First-principles data

| crystal | case | functional | remark | result |
|---|---|---|---|---|
| the reaction Zr(C2H5)Br3* + H* → ZrBr3* + C2H6* on Al-terminated D023-ZrAl3(110) | - | r²SCAN+rVV10//rev-vdW-DF2 | this method puts whole depositions too far uphill | energy change of the surface reaction, each species adsorbed on its own 0.33 eV |
| elementary step Pt(acac)* + O* → Pt(CH3C(O)CHC(CH2)O)* + OH* on the Pt(111) surface | acac: acetylacetonate | optB88-vdW//rev-vdW-DF2 | this method puts whole depositions too far uphill | energy change of the surface reaction, each species adsorbed on its own -0.14 eV |
| reaction Al(Me-amd)* → Al* + Me-amd* on Al/Cu-terminated η2-CuAl(001) (axes b < c < a) | Me-amd: N,N'-dimethylacetamidinate | optB88-vdW//rev-vdW-DF2 | this method puts whole depositions too far uphill | energy change of the surface reaction, each species adsorbed on its own -0.38 eV |
| Ti(CH3)Cl3* → TiCl3* + CH3* on Si/Ti-terminated Ti5Si3(0001) | - | r²SCAN+rVV10//rev-vdW-DF2 | this method puts whole depositions too far uphill; run without spin, with rev-vdW-DF2's change with spin added; the program warned about an electronic state | energy change of the surface reaction, each species adsorbed on its own -2.03 eV |
| the reaction CNH* → CN* + H* on Si-terminated HfSi(210) (axes b < c < a) | - | r²SCAN+rVV10//rev-vdW-DF2 | not checked against measurements | energy change of the surface reaction, each species adsorbed on its own 0.01 eV |
| the reaction HCl* → Cl* + H* on Si-terminated NbSi2(10-12) precovered with 13.7 F per nm² | 1.53 nm² cell | rev-vdW-DF2 | not checked against measurements; the surface itself rearranges; may include a further rebuilding of the surface | energy change of the surface reaction, each species adsorbed on its own -0.90 eV |
| amorphous ZnSnO3 | reaction Zn-O + H2 → Zn-H + H-O of one molecule with one Zn-O bond, at one 2.07 Å bond picked for a low transition state, with the attacked Zn bonded to 4 O, and the leaving O to 3 Zn and 1 Sn at angles of 97°, 111° and 125° to the bond | rev-vdW-DF2 on r²SCAN+rVV10 geometries | the same calculation in r2SCAN+rVV10 missed its lab check on reaction energies; a learned potential made the glass; the search is unsure in glasses with a metal; reducing the cations instead may be far more favourable; includes a lasting rearrangement of the glass | E(product) − E(empty glass) − E(free molecule) 0.64 eV |
| glassy SiO_x at x = 1.75 (Si40O70 structural model) | reaction Si-O + HCl → Si-Cl + H-O of one molecule with one Si-O bond, lowest found in a search over such bonds | rev-vdW-DF2 on r²SCAN+rVV10 geometries | the same calculation in r2SCAN+rVV10 missed its lab check on reaction energies; the glass is a bond-switching model | E(product) − E(empty glass) − E(free molecule) -0.16 eV |
| the reaction Si2H6* → 2 SiH3* on Ir(211) precovered with 1.6 acac per nm² | 1.82 nm² cell, acac: acetylacetonate | r²SCAN+rVV10//rev-vdW-DF2 | not checked against measurements; it may split as it lands; a bond is so stretched that an adsorbate may be little more than its pieces; the layer rearranges into a higher form than its reference, and a lower one may exist; an adsorbed state may be short-lived; the layer has a lower arrangement that the search missed | energy change of the surface reaction, each species adsorbed on its own -4.37 eV |
| chlorinated α-Al2O3(0001), with 5.1 terminal Cl and 5.1 bridging OH per nm² | reaction O-H* + Ti(OiPr)4 → O-Ti(OiPr)3* + iPrOH (first ligand exchange), 1.37 nm² cell | RPBE//r²SCAN+rVV10 | not checked against measurements | energy of the separated products relative to the separated reactants 3.68 eV; overall reaction energy at the best site found, separated reactants to separated products 3.42 eV; E_rxn with the gaseous product still adsorbed, relative to the separated reactants 3.76 eV; desorption energy E_des (gaseous product) -0.08 eV |
| dimer-reconstructed Ge(100)-(2×1) surface with each dimer atom capped by one H | etch step I(g) → I (on its neighbour Ge), with the surface's Ge-Ge (the named bond) parted, and Ge-H formed (the first reaction of I• near the Ge-Ge dimer bond of (*Ge)2(*GeH)GeI), 1.28 nm² cell | RPBE//r²SCAN+rVV10 | not checked against measurements; its electronic state is in doubt; without the halogen atom's spin-orbit coupling | reaction energy relative to the separated reactants -0.71 eV |
| RuH(PF3)* → RuH* + PF3* on Al/Ru-terminated RuAl(110) | - | RPBE//rev-vdW-DF2 | this method puts whole depositions too far uphill; a ligand is bound by another atom than usual | energy change of the surface reaction, each species adsorbed on its own -0.01 eV |
| the reaction Hf(NH2)F4* → HfF4* + NH2* on Hf/N-terminated HfN(100) | - | r²SCAN+rVV10//rev-vdW-DF2 | this method puts whole depositions too far uphill | energy change of the surface reaction, each species adsorbed on its own 1.05 eV |
| dissociation of adsorbed AlClF2 into AlClF* and F* on Al-terminated Ni2Al3(10-11) | - | RPBE//rev-vdW-DF2 | this method puts whole depositions too far uphill | energy change of the surface reaction, each species adsorbed on its own 0.26 eV |
| the reaction Ru(PF3)2* → Ru(PF3)* + PF3* on Ru/Si-terminated CsCl-type RuSi(110) precovered with 6.2 P per nm² | 0.97 nm² cell | optB88-vdW//rev-vdW-DF2 | this method puts whole depositions too far uphill; the surface itself rearranges; the layer rearranges into a higher form than its reference, and a lower one may exist | energy change of the surface reaction, each species adsorbed on its own 0.26 eV |
| reaction H2* → 2 H* on Si-terminated tetragonal WSi2(112) precovered with 9.6 N per nm² | 1.24 nm² cell | r²SCAN+rVV10//rev-vdW-DF2 | not checked against measurements; the surface itself rearranges; the layer rearranges into a lower form than its reference; the layer has a lower arrangement that the search missed; may include a further rebuilding of the surface | energy change of the surface reaction, each species adsorbed on its own -2.71 eV |